Computed values

[r²SCAN] 3C-SiC (F4̄3m), interstitial cobalt, in the lowest-energy configuration along its migration path (remark: not checked against measurements): ΔV_rel (q = +1, EF = EV) = 9.7 Å^3, relaxation volume in charge state +1 with the Fermi level at the conduction band minimum = 9.3 Å^3
[r²SCAN] α-Al₂O₃ (R3̄c), hafnium at the aluminum position next to hafnium at the aluminum position, ground-state structure at each charge state q (remark: not checked against measurements): ΔV_rel (q = -1, EF = EV) = 25.3 Å^3, relaxation volume in charge state -1 with the Fermi level at the conduction band minimum = 17.3 Å^3
[r²SCAN] diamond cubic Si, substitutional palladium impurity next to interstitial hydrogen, ground-state structure at each charge state q (remark: the spin is unsure): ΔV_rel (q = -1, EF = EV) = 0.4 Å^3, relaxation volume in charge state -1 with the Fermi level at the conduction band minimum = 3.2 Å^3, lower bound over defect orientations of the formation energy change per unit tensile biaxial strain in the (001) plane, charge -1, Fermi level at VBM = -55 meV/%, (dE_f/dε_∥)_max over orientations, (001) biaxial strain, tension positive, q = -1, EF = E_VBM = 36 meV/%, strain derivative of the defect formation energy for uniaxial stress along [110] (tensile strain positive), charge state -1, EF at the VBM, minimum over defect orientations = -63 meV/%, strain coefficient of the formation energy (tension positive) for uniaxial loading along [110] with free lateral relaxation, most positive over orientations, charge -1, Fermi level at EV = 75 meV/%
[r²SCAN] 2H-AlN, scandium at the aluminum position next to a nitrogen interstitial, ground-state structure at each charge state q (remark: not checked against measurements): ΔV_rel (q = -1, EF = EV) = 16.8 Å^3, relaxation volume in charge state -1 with the Fermi level at the conduction band minimum = 10.1 Å^3, slope of defect formation energy vs. (001) biaxial tensile strain, charge state -1, Fermi level at VBM = -583 meV/%, strain derivative of the defect formation energy for uniaxial stress along [100] (tensile strain positive), charge state -1, EF at the VBM, minimum over defect orientations = -209 meV/%, strain coefficient of the formation energy (tension positive) for uniaxial loading along [100] with free lateral relaxation, most positive over orientations, charge -1, Fermi level at EV = -207 meV/%
[DD-r2SCAN] monoclinic HfO₂, carbon at the oxygen position next to lutetium at the hafnium position, ground-state structure at each charge state q (remark: not checked against measurements): relaxation volume in charge state 0 = 7.9 Å^3
[HSE] m-ZrO₂, interstitial germanium, in the lowest-energy configuration along its migration path (remark: a rival form or path lies close; not checked against measurements): relaxation volume in charge state 0 = 12.7 Å^3
[HSE] alpha-quartz SiO2 (P3221), Zr on Si's site next to interstitial Li, in its lowest form at each charge (remark: not checked against measurements): relaxation volume in charge state 0 = 49.1 Å^3
[r²SCAN] wurtzite GaN (P63mc), Fe on Ga's site next to a vacancy of Ga, in its lowest form at each charge (remark: the spin is unsure; not checked against measurements): ΔV_rel (q = +1, EF = EV) = 4.2 Å^3, relaxation volume in charge state +1 with the Fermi level at the conduction band minimum = 9.9 Å^3, slope of defect formation energy vs. (001) biaxial tensile strain, charge state +1, Fermi level at VBM = -133 meV/%, strain derivative of the defect formation energy for uniaxial stress along [100] (tensile strain positive), charge state +1, EF at the VBM, minimum over defect orientations = -47 meV/%, strain coefficient of the formation energy (tension positive) for uniaxial loading along [100] with free lateral relaxation, most positive over orientations, charge +1, Fermi level at EV = -44 meV/%